Q: What does HSE06 on r²SCAN geometries give for an O atom (neighbours Ga at 1.82 Å (which has 4 O), Ga at 1.83 Å (4 O), In at 2.20 Å (4 O); 3.16 Å from the defect) at an O vacancy (charge +1; the missing O was bonded to 1 In and 2 Ga; nearest metals In at 2.1 Å, Ga at 2.3 Å, Ga at 2.4 Å, In at 3.1 Å and Ga at 3.5 Å) in amorphous ternary oxide containing indium and gallium in a mole ratio of 1 to 2 (remark: a learned potential made the glass; this form is never the stable one in HSE06)?
A: The site-projected s spin magnetisation (PAW sphere) is 0.008 electrons and the p-projected spin density integrated over the atomic PAW sphere is 0.045 electrons.

Q: What does LAK on r²SCAN geometries give for an O atom (neighbours Ga at 1.86 Å (which has 4 O), Ga at 1.93 Å (3 O), Ga at 1.96 Å (6 O); 3.17 Å from the defect) at interstitial H (charge 0; as a hydroxyl; nearest metals Ga at 2.4 Å, Ga at 2.6 Å, Ga at 2.6 Å, Ga at 3.2 Å and Ga at 3.2 Å) in amorphous Ga2O3 (remark: a learned potential made the glass; this form is never the stable one in HSE06)?
A: The site-projected s spin magnetisation (PAW sphere) is 0.013 electrons and the p-projected spin density integrated over the atomic PAW sphere is 0.055 electrons.

Task: estimate the r²SCAN result for a Ga atom (neighbours O at 1.83, 1.87, 1.88 and 1.88 Å; nearest metal Ga at 2.92 Å; 4.43 Å from the defect) at an O vacancy (charge +1; the missing O was bonded to 2 In and 1 Zn; nearest metals In at 1.9 Å, In at 1.9 Å, Zn at 2.9 Å, Zn at 3.4 Å and Ga at 3.6 Å) in amorphous InGaZnO4 (remark: a learned potential made the glass; this form is never the stable one in HSE06).
Answer: site-projected s spin magnetisation (PAW sphere) 0.001 electrons, p-projected spin density integrated over the atomic PAW sphere 0.002 electrons and d component of the site-projected spin magnetisation (PAW sphere) 0.002 electrons

Task: estimate the LAK on r²SCAN geometries result for an O atom (neighbours Ga at 1.92 Å (which has 4 O), Zn at 1.98 Å (3 O), In at 2.13 Å (5 O); 2.26 Å from the defect) at an O vacancy holding one H (charge 0; as H on metal; the missing O was bonded to 2 Ga and 2 Zn; nearest metals Zn at 1.4 Å, Ga at 1.9 Å, Ga at 2.3 Å, Zn at 2.6 Å and Zn at 3.0 Å) in amorphous phase of In-Ga-Zn-O with 1:1:4 cation stoichiometry (remark: a learned potential made the glass; this form is never the stable one in HSE06).
Answer: site-projected s spin magnetisation (PAW sphere) 0.002 electrons and p-projected spin density integrated over the atomic PAW sphere 0.064 electrons

Task: estimate the HSE06 on r²SCAN geometries result for an In atom (neighbours O at 2.07, 2.12, 2.15, 2.30 and 2.34 Å; H at 2.05 Å; nearest metal Zn at 3.04 Å; 2.05 Å from the defect) at an O vacancy holding one H (charge 0; as H on metal; the missing O was bonded to 1 In, 1 Ga and 2 Zn; nearest metals Zn at 1.7 Å, Zn at 1.9 Å, Ga at 2.2 Å, In at 2.3 Å and Zn at 2.8 Å) in amorphous phase of In-Ga-Zn-O with 1:3:6 cation stoichiometry (remark: a learned potential made the glass; it may ionize in a larger cell; this form is never the stable one in HSE06).
Answer: site-projected s spin magnetisation (PAW sphere) 0.007 electrons, p-projected spin density integrated over the atomic PAW sphere 0.006 electrons and d component of the site-projected spin magnetisation (PAW sphere) 0.004 electrons

Task: estimate the LAK on r²SCAN geometries result for an In atom (neighbours O at 2.08, 2.11, 2.14, 2.15 and 2.23 Å; nearest metal Zn at 3.06 Å; 4.76 Å from the defect) at an O vacancy (charge +1; the missing O was bonded to 2 In, 1 Ga and 1 Zn; nearest metals Ga at 1.9 Å, In at 2.1 Å, Zn at 2.5 Å, In at 2.7 Å and Ga at 3.0 Å) in amorphous phase of In-Ga-Zn-O with 1:1:2 cation stoichiometry (remark: a learned potential made the glass; this form is never the stable one in HSE06).
Answer: site-projected s spin magnetisation (PAW sphere) 0.004 electrons, p-projected spin density integrated over the atomic PAW sphere 0.004 electrons and d component of the site-projected spin magnetisation (PAW sphere) 0.001 electrons

Q: What does LAK on r²SCAN geometries give for an O atom (neighbours Zn at 1.89 Å (which has 4 O), Zn at 2.00 Å (4 O), In at 2.11 Å (4 O), In at 2.35 Å (6 O); 3.77 Å from the defect) at an O vacancy holding one H (charge 0; as H on metal; the missing O was bonded to 2 In and 1 Zn; nearest metals In at 1.8 Å, Zn at 2.0 Å, In at 2.2 Å, In at 3.5 Å and Ga at 3.5 Å) in amorphous In-Ga-Zn oxide (In:Ga:Zn = 4:2:3) (remark: a learned potential made the glass; it may ionize in a larger cell; this form is never the stable one in HSE06)?
A: The site-projected s spin magnetisation (PAW sphere) is 0.007 electrons and the p-projected spin density integrated over the atomic PAW sphere is 0.064 electrons.

Task: estimate the r²SCAN result for an O atom (neighbours Ga at 1.84 Å (which has 4 O), Ga at 1.87 Å (4 O), Zn at 1.98 Å (3 O); 3.26 Å from the defect) at an O vacancy (charge +1; the missing O was bonded to 1 Ga and 2 Zn; nearest metals Zn at 1.6 Å, Zn at 2.0 Å, Ga at 2.8 Å, Ga at 3.2 Å and Ga at 3.4 Å) in amorphous Ga-Zn oxide (Ga:Zn = 1:1) (remark: a learned potential made the glass; this form is never the stable one in HSE06).
Answer: site-projected s spin magnetisation (PAW sphere) 0.005 electrons and p-projected spin density integrated over the atomic PAW sphere 0.038 electrons

Task: estimate the LAK on r²SCAN geometries result for an O atom (neighbours Zn at 1.88 Å (which has 4 O), Zn at 1.91 Å (4 O), Zn at 1.91 Å (3 O); 3.13 Å from the defect) at an O vacancy (charge +1; the missing O was bonded to 4 Zn; nearest metals Zn at 1.8 Å, Zn at 2.1 Å, Zn at 2.3 Å, Zn at 2.6 Å and Zn at 3.6 Å) in amorphous In-Zn oxide (In:Zn = 1:5) (remark: a learned potential made the glass; it may ionize in a larger cell; this form is never the stable one in HSE06).
Answer: site-projected s spin magnetisation (PAW sphere) 0.007 electrons and p-projected spin density integrated over the atomic PAW sphere 0.051 electrons

Task: estimate the r²SCAN result for an O atom (neighbours Zn at 1.97 Å (which has 4 O), Zn at 1.98 Å (4 O), Zn at 1.99 Å (5 O), Zn at 2.06 Å (4 O); 2.74 Å from the defect) at an O vacancy (charge +1; the missing O was bonded to 1 Ga and 2 Zn; nearest metals Zn at 1.4 Å, Ga at 1.8 Å, Zn at 3.0 Å, Zn at 3.3 Å and Ga at 3.4 Å) in amorphous ternary oxide containing gallium and zinc in a mole ratio of 1 to 2 (remark: a learned potential made the glass; this form is never the stable one in HSE06).
Answer: site-projected s spin magnetisation (PAW sphere) 0.005 electrons and p-projected spin density integrated over the atomic PAW sphere 0.053 electrons

Q: What does HSE06 on r²SCAN geometries give for an O atom (neighbours Zn at 1.98 Å (which has 4 O), In at 2.01 Å (3 O), In at 2.11 Å (5 O); 3.01 Å from the defect) at an O vacancy (charge +1; the missing O was bonded to 3 In; nearest metals In at 1.7 Å, In at 2.2 Å, In at 2.3 Å, Ga at 3.1 Å and Zn at 3.4 Å) in amorphous phase of In-Ga-Zn-O with 2:3:1 cation stoichiometry (remark: a learned potential made the glass; this form is never the stable one in HSE06)?
A: The site-projected s spin magnetisation (PAW sphere) is 0.005 electrons and the p-projected spin density integrated over the atomic PAW sphere is 0.039 electrons.

Q: What does r²SCAN give for a Zn atom (neighbours O at 1.97, 1.97 and 2.13 Å; nearest metal Ga at 2.84 Å; 1.9 Å from the defect) with the most spin in its sphere at an O vacancy (charge +1; the missing O was bonded to 2 In, 1 Ga and 1 Zn; nearest metals Zn at 1.9 Å, In at 2.2 Å, Ga at 2.4 Å, In at 2.6 Å and Zn at 3.1 Å) in amorphous In-Ga-Zn oxide (In:Ga:Zn = 2:1:2) (remark: a learned potential made the glass; it may ionize in a larger cell; this form is never the stable one in HSE06)?
A: The site-projected s spin magnetisation (PAW sphere) is 0.087 electrons, the p-projected spin density integrated over the atomic PAW sphere is 0.044 electrons and the d component of the site-projected spin magnetisation (PAW sphere) is -0.003 electrons.

Task: estimate the HSE06 on r²SCAN geometries result for an In atom (neighbours O at 2.04, 2.05, 2.11 and 2.14 Å; nearest metal Ga at 3.35 Å; 4.82 Å from the defect) at an O vacancy (charge +1; the missing O was bonded to 3 Ga; nearest metals Ga at 1.9 Å, Ga at 2.1 Å, Ga at 2.3 Å, Ga at 3.3 Å and In at 3.4 Å) in amorphous In-Ga oxide (In:Ga = 1:1) (remark: a learned potential made the glass; the structure isn't a minimum in HSE06; it may ionize in a larger cell; this form is never the stable one in HSE06).
Answer: site-projected s spin magnetisation (PAW sphere) 0.004 electrons, p-projected spin density integrated over the atomic PAW sphere 0.002 electrons and d component of the site-projected spin magnetisation (PAW sphere) 0.001 electrons

Q: What does r²SCAN give for a Ga atom (neighbours O at 1.83, 1.88, 1.89 and 1.90 Å; nearest metal Zn at 2.94 Å; 2.71 Å from the defect) at interstitial H (charge 0; as H on metal; nearest metals Zn at 1.7 Å, Ga at 2.1 Å, Ga at 2.6 Å, Ga at 2.7 Å and Ga at 3.1 Å) in amorphous phase of In-Ga-Zn-O with 1:4:1 cation stoichiometry (remark: a learned potential made the glass; this form is never the stable one in HSE06)?
A: The site-projected s spin magnetisation (PAW sphere) is -0.001 electrons, the p-projected spin density integrated over the atomic PAW sphere is -0.002 electrons and the d component of the site-projected spin magnetisation (PAW sphere) is 0.000 electrons.

Q: What does HSE06 on r²SCAN geometries give for an In atom (neighbours O at 2.10, 2.11, 2.11, 2.12 and 2.20 Å; nearest metal Zn at 3.00 Å; 5.31 Å from the defect) at an O vacancy holding one H (charge 0; as H on metal; the missing O was bonded to 3 Zn; nearest metals Zn at 1.6 Å, Zn at 1.7 Å, Zn at 2.8 Å, Zn at 3.1 Å and In at 3.2 Å) in amorphous In-Zn oxide (In:Zn = 1:2) (remark: a learned potential made the glass; this form is never the stable one in HSE06)?
A: The site-projected s spin magnetisation (PAW sphere) is 0.002 electrons, the p-projected spin density integrated over the atomic PAW sphere is 0.000 electrons and the d component of the site-projected spin magnetisation (PAW sphere) is 0.000 electrons.

Task: estimate the HSE06 on r²SCAN geometries result for an In atom (neighbours O at 2.10, 2.11, 2.16, 2.17 and 2.21 Å; nearest metal Zn at 3.37 Å; 5.11 Å from the defect) at an O vacancy (charge +1; the missing O was bonded to 3 In; nearest metals In at 2.1 Å, In at 2.2 Å, In at 2.3 Å, Ga at 3.0 Å and Ga at 3.4 Å) in amorphous In-Ga-Zn oxide (In:Ga:Zn = 3:2:1) (remark: a learned potential made the glass; it may ionize in a larger cell; this form is never the stable one in HSE06).
Answer: site-projected s spin magnetisation (PAW sphere) 0.004 electrons, p-projected spin density integrated over the atomic PAW sphere 0.002 electrons and d component of the site-projected spin magnetisation (PAW sphere) 0.000 electrons

Q: What does r²SCAN give for an O atom (neighbours Ga at 1.89 Å (which has 3 O), Ga at 1.95 Å (4 O), Ga at 1.97 Å (6 O), Zn at 2.04 Å (4 O); 2.46 Å from the defect) at an O vacancy (charge +1; the missing O was bonded to 3 Ga and 1 Zn; nearest metals Ga at 1.7 Å, Ga at 2.1 Å, Ga at 2.1 Å, Zn at 2.7 Å and Ga at 3.5 Å) in amorphous ternary oxide containing gallium and zinc in a mole ratio of 5 to 1 (remark: a learned potential made the glass; this form is never the stable one in HSE06)?
A: The site-projected s spin magnetisation (PAW sphere) is 0.006 electrons and the p-projected spin density integrated over the atomic PAW sphere is 0.050 electrons.

Q: What does LAK on r²SCAN geometries give for an O atom (neighbours Zn at 1.98 Å (which has 3 O), Zn at 1.99 Å (4 O), Zn at 2.01 Å (4 O), Zn at 2.07 Å (4 O); 2.41 Å from the defect) at an O vacancy holding two H (charge +1; as two H on metals; the missing O was bonded to 2 Ga and 1 Zn; nearest metals Ga at 1.7 Å, Zn at 1.8 Å, Ga at 2.9 Å, Zn at 3.5 Å and Zn at 3.5 Å) in amorphous ternary oxide containing gallium and zinc in a mole ratio of 1 to 5 (remark: a learned potential made the glass; this form is never the stable one in HSE06)?
A: The site-projected s spin magnetisation (PAW sphere) is 0.005 electrons and the p-projected spin density integrated over the atomic PAW sphere is 0.123 electrons.

Task: estimate the HSE06 on r²SCAN geometries result for an In atom (neighbours O at 2.10, 2.11, 2.17, 2.18, 2.23 and 2.64 Å; nearest metal In at 3.24 Å; 3.74 Å from the defect) at an O vacancy holding one H (charge 0; as H on metal; the missing O was bonded to 1 In and 2 Ga; nearest metals Ga at 1.8 Å, Ga at 2.0 Å, In at 2.1 Å, Ga at 3.6 Å and Ga at 3.6 Å) in amorphous In-Ga oxide (In:Ga = 1:5) (remark: a learned potential made the glass; it may ionize in a larger cell; this form is never the stable one in HSE06).
Answer: site-projected s spin magnetisation (PAW sphere) 0.004 electrons, p-projected spin density integrated over the atomic PAW sphere 0.002 electrons and d component of the site-projected spin magnetisation (PAW sphere) 0.000 electrons

Q: What does LAK on r²SCAN geometries give for an H atom (neighbours Zn at 1.73 Å (which has 4 O); nearest O at 2.36 and 2.38 Å) with the most spin in its sphere at interstitial H (charge 0; as H on metal; nearest metals Zn at 1.7 Å, In at 2.5 Å, Ga at 2.6 Å, In at 2.7 Å and In at 2.7 Å) in amorphous phase of In-Ga-Zn-O with 2:1:1 cation stoichiometry (remark: a learned potential made the glass; this form is never the stable one in HSE06)?
A: The site-projected s spin magnetisation (PAW sphere) is 0.211 electrons.

Q: What does LAK on r²SCAN geometries give for a Ga atom (neighbours O at 1.87, 1.91, 1.95 and 2.01 Å; nearest metal Ga at 2.81 Å; 1.75 Å from the defect) with the most spin in its sphere at an O vacancy (charge +1; the missing O was bonded to 3 Ga; nearest metals Ga at 1.8 Å, Ga at 1.9 Å, Ga at 2.7 Å, Ga at 3.4 Å and Zn at 3.4 Å) in amorphous ternary oxide containing gallium and zinc in a mole ratio of 2 to 1 (remark: a learned potential made the glass; this form is never the stable one in HSE06)?
A: The site-projected s spin magnetisation (PAW sphere) is 0.068 electrons, the p-projected spin density integrated over the atomic PAW sphere is 0.058 electrons and the d component of the site-projected spin magnetisation (PAW sphere) is 0.008 electrons.

Task: estimate the HSE06 on r²SCAN geometries result for an In atom (neighbours O at 2.12, 2.14, 2.16 and 2.17 Å; nearest metal In at 3.04 Å; 4.9 Å from the defect) with the most spin in its sphere at an O vacancy holding one H (charge 0; as H on metal; the missing O was bonded to 4 In; nearest metals In at 2.0 Å, In at 2.2 Å, In at 2.2 Å, In at 2.7 Å and Zn at 3.6 Å) in amorphous ternary oxide containing indium and zinc in a mole ratio of 2 to 1 (remark: a learned potential made the glass; it may ionize in a larger cell; this form is never the stable one in HSE06).
Answer: site-projected s spin magnetisation (PAW sphere) 0.080 electrons, p-projected spin density integrated over the atomic PAW sphere 0.049 electrons and d component of the site-projected spin magnetisation (PAW sphere) 0.009 electrons

Task: estimate the HSE06 on r²SCAN geometries result for an In atom (neighbours O at 2.13, 2.14, 2.23, 2.23, 2.25 and 2.43 Å; nearest metal Zn at 3.29 Å; 3.11 Å from the defect) at interstitial H (charge 0; as H on metal; nearest metals Ga at 1.8 Å, Zn at 2.6 Å, Zn at 2.7 Å, Ga at 2.7 Å and In at 3.1 Å) in amorphous phase of In-Ga-Zn-O with 5:1:6 cation stoichiometry (remark: a learned potential made the glass; this form is never the stable one in HSE06).
Answer: site-projected s spin magnetisation (PAW sphere) -0.002 electrons, p-projected spin density integrated over the atomic PAW sphere -0.002 electrons and d component of the site-projected spin magnetisation (PAW sphere) 0.000 electrons

Q: What does r²SCAN give for an In atom (neighbours O at 2.06, 2.06, 2.07, 2.23 and 2.38 Å; nearest metal Ga at 3.05 Å; 3.43 Å from the defect) at an O vacancy (charge +1; the missing O was bonded to 1 In, 1 Ga and 1 Zn; nearest metals Ga at 1.7 Å, Zn at 2.0 Å, In at 2.5 Å, Ga at 3.1 Å and In at 3.4 Å) in amorphous In-Ga-Zn oxide (In:Ga:Zn = 1:3:2) (remark: a learned potential made the glass; this form is never the stable one in HSE06)?
A: The site-projected s spin magnetisation (PAW sphere) is -0.001 electrons, the p-projected spin density integrated over the atomic PAW sphere is -0.002 electrons and the d component of the site-projected spin magnetisation (PAW sphere) is 0.001 electrons.